Computed values

Formula  Space group  Case  Functional  Calculated smallest direct gap [eV]
Na<sub>4</sub>SnS<sub>4</sub>  P-42<sub>1</sub>c  (001) face, 13.9 Å thick film  DFT (LDA)  1.947